Calculated properties

gas-phase dissociative electron attachment e⁻ + ZnMe(GeH3) → ZnMe + GeH3⁻
functional: r2SCAN-D4//ωB97X-D3(BJ)
remark: not checked against measurements
thermodynamic energy threshold E_thr at 0 K: 1.22 eV

ion-pair production in the gas phase (e + CH2FI → CH2F⁺ + I⁻ + e)
functional: PBE0-D3(BJ)//ωB97X-D3(BJ)
remark: not checked against measurements
thermodynamic energy threshold E_thr at 0 K: 8.44 eV

gas-phase ion-pair formation e⁻ + NiCp(allyl) → NiCp⁺ + allyl⁻ + e⁻
functional: B2GP-PLYP-D3(BJ)//ωB97X-D3(BJ)
remark: not checked against measurements
thermodynamic energy threshold E_thr at 0 K: 10.29 eV

the gas-phase dissociative electron attachment e⁻ + GaMe(OSiH3) → Ga(OSiH3) + CH3⁻
functional: CCSD(T)//ωB97X-D3(BJ)
remark: not checked against measurements
thermodynamic energy threshold E_thr at 0 K: 0.69 eV

the gas-phase dissociative electron attachment e⁻ + Se(vinyl)Cl → SeCl⁻ + C2H3
functional: CCSD(T)//ωB97X-D3(BJ)
remark: not checked against measurements
thermodynamic energy threshold E_thr at 0 K: 0.60 eV

ion-pair production in the gas phase (e + SiHFClI → SiHFCl⁺ + I⁻ + e)
functional: r2SCAN-D4//ωB97X-D3(BJ)
remark: not checked against measurements
thermodynamic energy threshold E_thr at 0 K: 8.34 eV

gas-phase ion-pair formation e⁻ + SeMe(CF3) → Se(CF3)⁻ + CH3⁺ + e⁻
functional: r2SCAN-D4//ωB97X-D3(BJ)
remark: not checked against measurements
thermodynamic energy threshold E_thr at 0 K: 9.91 eV

electron-attachment-induced cleavage of vapor-phase CBrI3 into neutral CI3 and the atomic bromine anion
functional: r2SCAN-D4//ωB97X-D3(BJ)
remark: not checked against measurements
thermodynamic energy threshold E_thr at 0 K: -1.35 eV